Simulation summary

## (010)-oriented orthorhombic cobalt tetraboride surface (Pnnm), 5.3 Å thick
DFT-PBEsol results
work function: 5.62 eV

## SnSb2Te4, In substituting for Sn in a sheet, 1 in 4
RPBE results
work function: 4.49 eV

## CeZnSbO (P4/nmm), (100) surface, 8.2 Å film
DFT-PBEsol results
work function: 2.84 eV

## (010)-oriented orthorhombic Ta$_2$VC$_3$ surface (Immm), 4.4 Å thick
DFT-PBEsol results
work function: 3.59 eV

## (10$\bar{1}$0)-oriented rhombohedral NiFe surface (R$\bar{3}$m), 5.8 Å thick
DFT-PBE results
work function: 4.55 eV

## (010)-oriented orthorhombic HfTiSi$_4$ surface (Amm2), 5.4 Å thick
DFT (r2SCAN) results
work function: 4.56 eV

## C40 VSi2 (P6422), (0001) surface, 10.6 Å film
PW91 results
work function: 4.15 eV
experiment: VSi2 (P6222): work function = 3.2 eV (298 K)

## (100)-oriented orthorhombic NbWO$_4$ surface (Cmmm), 13.9 Å thick
DFT (LDA) results
work function: 5.05 eV

## W2Mo (Fmmm), (010) surface, 8.9 Å film
DFT (LDA) results
work function: 4.75 eV

## (10$\bar{1}$0)-oriented trigonal V$_2$N$_3$ surface (P$\bar{3}$m1), 7.2 Å thick
DFT (r2SCAN) results
work function: 3.75 eV

## IrRh$_5$, film with its surfaces parallel to the (100) planes, around 13 Å thick, {111} surface in the parent cubic setting, substitutional Pt on the outermost Rh sites
DFT-PBEsol results
work function: 5.72 eV

## potassium metal, film with its surfaces parallel to the (110) planes, around 11 Å in thickness
DFT-PBE results
work function: 2.42 eV

## (100)-oriented tetragonal LaCu$_2$Si$_2$ surface (I4/mmm), 6.2 Å thick
DFT-PBEsol results
work function: 3.92 eV

## tantalum monoboride, film with its surfaces parallel to the (001) planes, around 8 Å in thickness
RPBE results
work function: 3.49 eV

## LiC6 (P6/mmm), (10-10) surface, 7.5 Å film
DFT-PBEsol results
work function: 5.57 eV

## (100)-oriented orthorhombic silicon carbide surface (Pmma), 6.0 Å thick
DFT (r2SCAN) results
work function: 4.40 eV
experiment: SiC (6H, P63mc): work function = 4.7 eV (300 K, n-type)

## ruthenium(IV) oxide, film with its surfaces parallel to the (100) planes, ≈9 Å thick, O → Se substitution at the outermost O sites
r2SCAN+rVV10 results
work function: 5.26 eV

## (100)-oriented orthorhombic NbMo surface (Cmmm), 6.4 Å thick
DFT-PBEsol results
work function: 3.84 eV

## HfN (P63/mmc), (10-10) surface, 10.8 Å film
DFT-PBEsol results
work function: 3.87 eV
experiment: HfN (Fm-3m): work function = 3.7 eV

## (110)-oriented orthorhombic CuSn$_4$ surface (Ccce), 8.5 Å thick
DFT-PBEsol results
work function: 4.02 eV

## (001)-oriented orthorhombic Cu$_2$MnSn surface (Cmcm), 4.3 Å thick
DFT-PBEsol results
work function: 4.38 eV

## (110)-oriented tetragonal Ti$_2$SnN$_3$Br surface (P4/mmm), 10.8 Å thick
DFT-PBE results
work function: 4.27 eV

## (110)-oriented orthorhombic PtGa$_4$ surface (Ccce), 7.6 Å thick
DFT-PBEsol results
work function: 4.26 eV

## (100)-oriented orthorhombic GeC$_3$ surface (Imm2), 5.7 Å thick
DFT-PBEsol results
work function: 5.12 eV